{"compound": "Tl₄AsF", "space_group": "R3̄m, No. 166", "method": "DFT-PBE", "remark": "doubtful", "DOS near E_F (about ±0.2 eV) [states/eV per atom]": 0.370}
{"compound": "PtFe", "space_group": "P4/mmm, No. 123", "method": "r2SCAN+rVV10", "DOS near E_F (about ±0.2 eV) [states/eV per atom]": 0.660, "DOS spin polarization near E_F [%]": -47.34, "highest spin moment of any atom [Bohr magnetons]": 3.011, "experiment": "PtFe (chemically ordered): ordered moment 2.8 μB (for Fe, neutron diffraction)"}
{"compound": "Pb₂WReO₆", "space_group": "Fm3̄m, No. 225", "method": "SCAN", "DOS near E_F (about ±0.2 eV) [states/eV per atom]": 0.229, "DOS spin polarization near E_F [%]": -81.62, "highest spin moment of any atom [Bohr magnetons]": 1.641}
{"compound": "AuGaH₄", "space_group": "Cmmm, No. 65", "method": "rev-vdW-DF2", "DOS near E_F (about ±0.2 eV) [states/eV per atom]": 0.014}
{"compound": "GeSi₃", "space_group": "C2, No. 5", "method": "SCAN", "DOS near E_F (about ±0.2 eV) [states/eV per atom]": 0.059}
{"compound": "MnFe₂Ni", "space_group": "C2/m, No. 12", "system": "-1% isotropic strain within the (001) plane", "method": "DFT-PBEsol", "remark": "doubtful", "DOS near E_F (about ±0.2 eV) [states/eV per atom]": 1.540, "mean carrier speed at the Fermi energy [10⁵ m/s]": 2.344, "DOS spin polarization near E_F [%]": -10.73, "highest spin moment of any atom [Bohr magnetons]": 1.365, "ΔE vs. the undeformed cell [meV per atom]": 2.150, "average in-plane stress (σ_xx + σ_yy)/2 (tensile > 0) [GPa]": -3.365}
{"compound": "KNi₂Se₂", "space_group": "I4/mmm, No. 139", "system": "+0.8% isotropic strain within the (001) plane", "method": "DFT (LDA)", "DOS near E_F (about ±0.2 eV) [states/eV per atom]": 1.046}
{"compound": "HfCo2Si", "space_group": "P4/mmm", "method": "LAK", "DOS near E_F (about ±0.2 eV) [states/eV per atom]": 0.510}
{"compound": "SnGe", "space_group": "F-43m", "method": "WC", "remark": "doubtful", "DOS near E_F (about ±0.2 eV) [states/eV per atom]": 0.052}
{"compound": "MoPtS₄", "space_group": "P2/m, No. 10", "method": "rev-vdW-DF2", "DOS near E_F (about ±0.2 eV) [states/eV per atom]": 0.559}
{"compound": "NaPd₃", "space_group": "I4/mmm, No. 139", "system": "under biaxial strain of +3% in the (001) plane, other dimensions fixed", "method": "DFT (LDA)", "DOS near E_F (about ±0.2 eV) [states/eV per atom]": 1.262, "mean carrier speed at the Fermi energy [10⁵ m/s]": 1.902}
{"compound": "TaAl₃", "space_group": "I4/mmm, No. 139", "system": "constrained to the HfAl₃ lattice", "method": "WC", "DOS near E_F (about ±0.2 eV) [states/eV per atom]": 0.207, "mean carrier speed at the Fermi energy [10⁵ m/s]": 3.479}
{"compound": "CuSnO2", "space_group": "P4mm", "method": "DFT (LDA)", "remark": "doubtful: it relaxed to a cell whose proportions differ from the given one's by over 8%", "DOS near E_F (about ±0.2 eV) [states/eV per atom]": 0.469, "mean carrier speed at the Fermi energy [10⁵ m/s]": 3.322, "Hill-averaged shear modulus G_H [GPa]": 27.02, "VRH Young's modulus [GPa]": 70.53, "stiffness matrix element C11 [GPa]": 199.5, "stiffness matrix element C12 [GPa]": 102.4}
{"compound": "Se", "space_group": "Pbam, No. 55", "method": "DFT-PBE", "remark": "doubtful", "DOS near E_F (about ±0.2 eV) [states/eV per atom]": 0.460, "mean carrier speed at the Fermi energy [10⁵ m/s]": 9.064}
{"compound": "V3B4", "space_group": "Immm", "method": "DFT (LDA)", "DOS near E_F (about ±0.2 eV) [states/eV per atom]": 0.414}
{"compound": "SiSn", "space_group": "I4̄m2, No. 119", "method": "DFT-PBEsol", "DOS near E_F (about ±0.2 eV) [states/eV per atom]": 0.420, "mean carrier speed at the Fermi energy [10⁵ m/s]": 12.08}